r2SCAN+rVV10 with HSE06 band edges predicts that Cs2CdSn3Se8 [P212121] has a Fermi-level limit for hole doping measured upward from the top of the valence band of 0.63 eV and a depth of the n-type pinning level below EC of -0.18 eV.

r2SCAN+rVV10 gives triclinic MnS5F [P1, no. 1] a monolayer thickness excluding van der Waals radii of 5.30 Å, an interlayer spacing in the crystal of 7.65 Å and a minimum interlayer atom–atom distance of 3.55 Å.

r2SCAN with HSE06 band edges predicts that O(S) in hexagonal CaZnOS [P63mc, no. 186] has a photoluminescence linewidth at 300 K for recombination of a valence-band hole with the defect in charge state -2 of 0.62 eV.

r²SCAN predicts that the (001) surface of Zr2CuZn3 [Pmm2] (ending in Zn over Zr and Zn and, on the other side, ending in Zn over Zr and Cu) has a surface energy γ̄ (mean of top and bottom surfaces) of 1.83 J/m² and a tensile surface stress averaged over both faces and all in-plane directions of 2.7 N/m.

r2SCAN+rVV10 with HSE06 band edges gives V(As) in tetragonal Al2SbAs [P-4m2, no. 115] (in the growth limit that most favours this defect) (remark: further charges may be stable) an E_form (EF at midgap) of 2.89 eV.

r²SCAN predicts that Sr5(PO4)3F [P63/m] has a hull distance of 0.0 meV atom⁻¹, an energy of cohesion of 5.84 eV per atom and a ρ of 4.12 g cm⁻³. Experiment gives Sr5(PO4)3F (P63/m) a density of 4.09 g/cm³ (hexagonal, directly measured).

r2SCAN with HSE06 band edges predicts that F(Se) in monoclinic Cu2CdGeSeS3 [Cm, no. 8] (in the growth limit that most favours this defect) (remark: further charges may be stable) has a formation energy (charge +1, Fermi level at VBM) of 0.47 eV and a formation energy (charge -1, Fermi level at VBM) of 2.39 eV.

r²SCAN gives a chemically disordered alloy of YNb0.35Ta0.65O4 [C2/c, no. 15] an enthalpy of mixing of 0.3 meV atom⁻¹, a symmetric Margules parameter W of 0.007 eV per shared site, a ρ of 6.83 g cm⁻³ and a volume expansion relative to Vegard's rule of 0.0 %.